BEEF-vdW predicts that AgZr2Al [P4/mmm, No. 123] has a volume per atom of 20 Å^3/atom.
rev-vdW-DF2 gives SnZn3Te4 [P-43m, No. 215] a volume per atom of 34 Å^3/atom.
DFT-PBEsol gives AgCs2GaF6 [P-3m1, No. 164] a compression modulus of 15 GPa.
DFT-PBEsol gives Pd2AuCu [P4/mmm, No. 123] an electrical resistivity at 300 K of 3 micro-ohm cm.
DFT-PBEsol predicts that In2Ga4P3Sb3 [P3m1, No. 156] has a c44 of 27.05 GPa, a Poisson's ratio (Voigt–Reuss–Hill average) of 0.281, an empirical Vickers hardness estimate of 4.489 GPa, a v_L (polycrystal) of 4.362 km s⁻¹, a speed of sound (shear waves, polycrystal) of 2.405 km s⁻¹ and an elastic Debye temperature θ_D of 269.3 K.
DFT-PBEsol gives B20 cobalt monosilicide (+1.2% uniaxial strain along [110]) a lowest optical phonon frequency at Γ (imaginary shown as negative) of 196.2 cm^-1.
DFT-HSE06 gives RbScO2 [P63/mmc, No. 194] (at 6 GPa) (remark: without LO-TO splitting) a highest-frequency Γ mode without LO–TO splitting of 637 cm^-1.
PBEsol+DMFT predicts that Cr3Si-type Ti3Pt (at 3 GPa) has a largest long-lived d-shell local moment in the paramagnetic state of 0.191 μB, a maximum short-time (τ = 0) d-shell moment of 1.641 μB and a quasiparticle mass enhancement of 1.202.
DFT-r2SCAN predicts that Cd5ZnSe3Te3 [P3m1, No. 156] has a volume per atom of 31 Å^3/atom.
DFT-r2SCAN predicts that Co3PtSi8 [Pm-3m] has a calculated density of 6.217 g/cc, a mean distance to the closest neighbouring atom of 2.326 Å, an a of 5.421 Å, a Co–neighbour distance averaged over the 8 closest atoms of 2.315 Å and a Pt–neighbour distance averaged over the 8 closest atoms of 2.452 Å.
DFT-r2SCAN predicts that Sr4N2HBr [R-3m, No. 166] (remark: doubtful) has a harmonic average of the effective mass of holes over crystal directions of 3.308 m0.
PET-MAD-S 1.6 (machine-learned potential) predicts that Cd7S4Te2Se [Imm2, No. 44] has an isotropic shear modulus μ (Hill approximation) of 14.31 GPa, an E_VRH of 39.22 GPa, a maximum phonon frequency at Γ (simulation cell) of 283.5 cm^-1, an energy of mixing ΔE_mix (reference states: Cd7S4Se3 and Cd7S4Te3, both in space group Imm2) of 0.303 meV atom⁻¹, a Poisson's ratio (Voigt–Reuss–Hill average) of 0.370 and a v_L (polycrystal) of 3.645 km s⁻¹.